Q: What does MACE-MPA-0 (machine-learned potential) give for nickel copper silver telluride (Ni4CuAgTe8) in F-43m, no. 216?
A: The transverse speed of sound in a polycrystal is 1.487 km/s and the elastic Debye temperature is 173.9 K.

Task: estimate the PET-OMat-S (machine-learned potential) result for SnSi3Ge4 in P-43m, no. 215.
Answer: transverse speed of sound in a polycrystal 3.181 km/s and elastic Debye temperature 364.5 K